* Ca₂YZn₂ (space group #127): DFT (r2SCAN) interband ε2 (3 eV) 4.0, interband ε2 (5 eV) 3.8
* La₂Cu₄AlSn₃ (space group #115): DFT (r2SCAN) interband ε2 (0.5 eV) 49, interband ε2 (0.75 eV) 28, interband ε2 (1 eV) 19, interband ε2 (1.25 eV) 15, interband ε2 (1.5 eV) 17, interband ε2 (2 eV) 18
* BaSrPd₄Sn₂ (space group #187): DFT (r2SCAN) interband ε2 (0.5 eV) 12, interband ε2 (0.75 eV) 6.0, interband ε2 (1 eV) 4.2, interband ε2 (1.25 eV) 7.1, interband ε2 (1.5 eV) 11, interband ε2 (2 eV) 6.8
* Ag₆Zn₅Sn (space group #10): DFT (r2SCAN) interband ε2 (3 eV) 9.0, interband ε2 (5 eV) 3.1
* SrCaN (space group #12): r²SCAN+rVV10 interband ε2 (3 eV) 4.7, interband ε2 (5 eV) 3.1
* LaYIr2Al (space group Imm2): DFT (r2SCAN) interband ε2 (3 eV) 17, interband ε2 (5 eV) 7.8
* Zr3TiAs2P2 (space group P3m1): DFT (r2SCAN) interband ε2 (0.5 eV) 50, interband ε2 (0.75 eV) 42, interband ε2 (1 eV) 35, interband ε2 (1.25 eV) 28, interband ε2 (1.5 eV) 22, interband ε2 (2 eV) 20
* LaNi₄Zn (space group #216): DFT (r2SCAN) interband ε2 (0.5 eV) 55, interband ε2 (0.75 eV) 49, interband ε2 (1 eV) 55, interband ε2 (1.25 eV) 36, interband ε2 (1.5 eV) 32, interband ε2 (2 eV) 22
* MgSc₈S₄ (space group #87): DFT (r2SCAN) interband ε2 (3 eV) 7.7, interband ε2 (5 eV) 5.6
* Sc₆Ru₅Ir (space group #71): DFT (r2SCAN) interband ε2 (0.5 eV) 24, interband ε2 (0.75 eV) 8.5, interband ε2 (1 eV) 3.4, interband ε2 (1.25 eV) 2.7, interband ε2 (1.5 eV) 4.6, interband ε2 (2 eV) 7.9
* HfTa₂Nb₂ (space group #166): DFT (r2SCAN) interband ε2 (0.5 eV) 165, interband ε2 (0.75 eV) 69, interband ε2 (1 eV) 38, interband ε2 (1.25 eV) 23, interband ε2 (1.5 eV) 15, interband ε2 (2 eV) 9.0
* MgPd₂Ga₈ (space group #12): DFT (r2SCAN) interband ε2 (0.5 eV) 117, interband ε2 (0.75 eV) 77, interband ε2 (1 eV) 58, interband ε2 (1.25 eV) 50, interband ε2 (1.5 eV) 39, interband ε2 (2 eV) 29
* Ba₂Pd₂Ge (space group #43): DFT (r2SCAN) interband ε2 (0.5 eV) 27, interband ε2 (0.75 eV) 22, interband ε2 (1 eV) 29, interband ε2 (1.25 eV) 33, interband ε2 (1.5 eV) 28, interband ε2 (2 eV) 16
* SiB6 (space group R-3m): DFT (r2SCAN) interband ε2 (0.5 eV) 20, interband ε2 (0.75 eV) 11, interband ε2 (1 eV) 11, interband ε2 (1.25 eV) 11, interband ε2 (1.5 eV) 7.3, interband ε2 (2 eV) 5.3
* CaPt₂AuO₆ (space group #65): DFT (r2SCAN) interband ε2 (3 eV) 5.4, interband ε2 (5 eV) 7.2
* Mg₃Al₁₃ (space group #38): DFT (r2SCAN) interband ε2 (0.5 eV) 143, interband ε2 (0.75 eV) 83, interband ε2 (1 eV) 49, interband ε2 (1.25 eV) 31, interband ε2 (1.5 eV) 29, interband ε2 (2 eV) 31